{"formula": "hexagonal potassium tin antimonide KSnSb", "sg": "P63mc", "case": "neutral Sb self-interstitial, supercell of 24 atoms", "xc": "DFT-PBEsol", "remark": "doubtful", "total magnetic moment per cell [μ_B]": 0.457, "maximum atom-resolved spin moment [μ_B]": 0.068}
{"formula": "Sr2SnO4", "sg": "Cmce", "case": "Bi substituting for Sn, 1 in 4", "xc": "AM05", "total magnetic moment per cell [μ_B]": 1, "maximum atom-resolved spin moment [μ_B]": 0.162}
{"formula": "tetragonal cesium lithium barium bromide CsLi2BaBr5", "sg": "P4/mmm", "case": "substitutional Se impurity at the Br site (6-fold site), on 1 of 20 sublattice sites", "xc": "DFT-PBEsol", "total magnetic moment per cell [μ_B]": 1, "maximum atom-resolved spin moment [μ_B]": 0.534}
{"formula": "orthorhombic Pt-Ni compound Pt3Ni5", "sg": "Cmmm", "case": "neutral interstitial O, supercell of 32 atoms", "xc": "DFT-r2SCAN", "remark": "doubtful", "total magnetic moment per cell [μ_B]": 22.41}
{"formula": "monoclinic zinc cyanamide (ZnCN2)", "sg": "C2", "case": "substitutional Ge impurity at the N site, on 1 of 16 sublattice sites", "xc": "r²SCAN+rVV10", "total magnetic moment per cell [μ_B]": 1, "maximum atom-resolved spin moment [μ_B]": 0.112}
{"formula": "Na2PbMnCl6", "sg": "R3", "case": "neutral Cl interstitial, 30-atom cell", "xc": "r²SCAN+rVV10", "total magnetic moment per cell [μ_B]": 14, "maximum atom-resolved spin moment [μ_B]": 4.527}
{"formula": "infinite-layer LaNiO2", "case": "substitutional Hf impurity at the Ni site, on 1 of 8 sublattice sites", "xc": "DFT-HSE06", "remark": "doubtful", "total magnetic moment per cell [μ_B]": 5.111, "maximum atom-resolved spin moment [μ_B]": 1.043}
{"formula": "CdCo2F6", "sg": "P-31m", "case": "Al substituting for Co, 1 in 6", "xc": "TASK", "total magnetic moment per cell [μ_B]": 14, "maximum atom-resolved spin moment [μ_B]": 2.680}